Relaxed structures from a DFT study of the reaction RhCl(CO)2* → RhCl(CO)* + CO* on Si-terminated MnP-type RhSi(011) (axes b < a < c) precovered with 7.6 Cl per nm²

They can include metastable forms and reference structures, such as a clean host or a free molecule. Learned potentials proposed many of the starting structures, and made any amorphous part.

A slab (Cl12Rh48Si48), relaxed in rev-vdW-DF2 with the first 48 atoms held:
108
Lattice="13.2151 0 0 -5.5688 11.9845 0 0 0 25" pbc="T T F"
Si 12.645 1.027 6
Si 5.431 1.414 6
Si 7.949 4.023 6
Si 0.735 4.41 6
Si 3.253 7.019 6
Si 9.255 7.406 6
Si -1.443 10.016 6
Si 4.559 10.403 6
Rh 10.353 0.718 6.726
Rh 1.421 2.201 6.726
Rh 5.657 3.714 6.726
Rh 9.94 5.197 6.726
Rh 0.961 6.71 6.726
Rh 5.244 8.194 6.726
Rh -3.735 9.707 6.726
Rh 0.548 11.19 6.726
Rh 3.475 0.243 6.992
Rh 7.711 1.756 6.992
Rh -1.221 3.239 6.992
Rh 3.015 4.752 6.992
Rh 7.298 6.235 6.992
Rh -1.681 7.748 6.992
Rh 2.602 9.231 6.992
Rh 6.838 10.744 6.992
Si 3.701 2.543 7.718
Si 9.702 2.93 7.718
Si -0.995 5.539 7.718
Si 5.006 5.926 7.718
Si 7.524 8.535 7.718
Si 0.31 8.922 7.718
Si 2.828 11.531 7.718
Si -4.386 11.918 7.718
Si 0.161 2.173 8.795
Si 6.162 2.559 8.795
Si 8.68 5.169 8.795
Si 1.466 5.556 8.795
Si 3.984 8.165 8.795
Si -3.23 8.552 8.795
Si -0.712 11.161 8.795
Si 5.289 11.548 8.795
Rh 6.848 0.35 9.521
Rh 11.084 1.863 9.521
Rh 2.152 3.346 9.521
Rh 6.388 4.859 9.521
Rh -2.544 6.343 9.521
Rh 1.692 7.856 9.521
Rh 5.975 9.339 9.521
Rh -3.004 10.852 9.521
Rh 8.062 7.395 9.729
Rh -0.942 8.944 9.735
Rh 7.578 11.941 9.749
Rh 4.232 1.408 9.79
Rh 8.439 2.909 9.756
Rh -0.459 4.402 9.796
Rh 3.745 5.935 9.799
Rh 3.352 10.383 9.758
Si 9.096 0.716 10.517
Si 1.948 1.067 10.519
Si 4.398 3.726 10.494
Si 10.47 4.068 10.519
Si -0.29 6.725 10.483
Si 5.781 7.096 10.479
Si 8.22 9.717 10.483
Si 1.076 10.063 10.499
Si 5.654 0.409 11.6
Si 0.976 3.409 11.61
Si 7.029 3.832 11.605
Si 2.229 6.795 11.612
Si 4.797 9.449 11.646
Si -2.469 9.752 11.647
Si 11.651 0.793 11.654
Si 9.471 6.413 11.708
Rh 7.129 6.17 12.216
Rh -1.694 7.552 12.182
Rh 6.817 10.565 12.216
Rh 3.352 0.085 12.285
Rh 7.636 1.613 12.316
Rh -1.324 3.11 12.332
Rh 2.474 9.112 12.267
Rh 5.002 2.597 12.449
Rh 2.947 4.581 12.363
Rh 8.815 8.613 12.435
Rh 0.718 1.149 12.511
Rh 9.246 4.126 12.462
Rh 0.319 5.622 12.51
Rh 4.493 7.161 12.47
Rh -0.185 10.13 12.473
Rh 4.12 11.638 12.468
Si 5.253 4.972 13.016
Si 9.87 1.931 13.318
Si 2.788 2.229 13.347
Si -1.995 5.359 13.295
Si 6.56 8.325 13.287
Si -4.295 10.911 13.337
Si 1.874 11.254 13.293
Si 0.36 7.961 13.36
Cl -0.452 2.153 14.415
Cl 6.431 2.182 14.41
Cl 1.672 4.989 14.431
Cl 3.347 8.178 14.377
Cl -1.339 11.12 14.381
Cl -2.35 5.512 15.327
Cl 9.726 2.002 15.381
Cl 2.894 2.169 15.411
Cl 0.255 7.989 15.419
Cl 6.58 8.244 15.355
Cl -4.363 10.856 15.4
Cl 1.989 11.195 15.352
